| compound | case | theory | remark | result |
|---|---|---|---|---|
| amorphous HfO₂ with 6.7 OH per 100 Å² of surface | reaction [C6H5N]H* + Y(MeCp)3 → [C6H5N]Y(MeCp)2* + MeCpH (Y(MeCp)3 = tris(methylcyclopentadienyl)yttrium) at a full inhibitor layer of aniline (bound by aniline + OH* → C6H6N* + H2O; 4.2 per nm²), less one molecule per cell,, 1.19 nm² surface unit cell, gas-phase pressure of 10 Pa | transition-state theory on HSE06-D3(BJ)//r2SCAN+rVV10 | not checked against measurements; an unconfirmed saddle; one patch of a glass that a learned potential made; the separated products may be too high; with estimated vibrations | log10 of the net rate per site in s⁻¹ at 150 °C, ignoring competing reactions -20.1; log10 of the net rate per site in s⁻¹ at 250 °C, ignoring competing reactions -16.9; log10 of the net rate per site in s⁻¹ at 350 °C, ignoring competing reactions -14.7 |
| clean (100) surface of TiN | MoO2Cl2 adsorbed on a full inhibitor layer of butanoic acid (bound by nPrCOOH → C4H7O2* + ½ H2; 5.6 per nm²), less one molecule per cell,, simulation cell cross-section 1.78 nm² | transition-state theory on optB88-vdW//r2SCAN+rVV10 | not checked against measurements; it binds more strongly between the inhibitors; the adsorbed precursor is ionized, so this holds only at about one per cell; with estimated vibrations | Arrhenius desorption activation energy of the intact molecule at 400 °C 0.68 eV; log10 of the rate constant for non-dissociative desorption in s⁻¹ at 250 °C 9.9; log10 of the rate constant for non-dissociative desorption in s⁻¹ at 400 °C 11.4; log10 of the rate constant for non-dissociative desorption in s⁻¹ at 550 °C 12.3 |